DFT results

formula; case; theory; remark; ¹¹⁵In quadrupole coupling C_Q (eQV_zz/h) [MHz]; electric-field-gradient (EFG) asymmetry η
low-density a-InGaZnO4 model with ρ = 5.24 g·cm⁻³; "In atom (bonded to 5 O; 3.00 Å from the defect) at an O vacancy holding two H (charge 0; as two H on metals; the missing O was bonded to 2 Ga and 1 Zn; nearest metals Zn at 1.7 Å, Ga at 2.0 Å, Ga at 2.7 Å, Zn at 2.8 Å and Zn at 3.5 Å)"; DFT-r2SCAN; "such values missed their lab check, which had only other elements; a learned potential made the glass; includes a lasting rearrangement of the glass"; 231; 0.61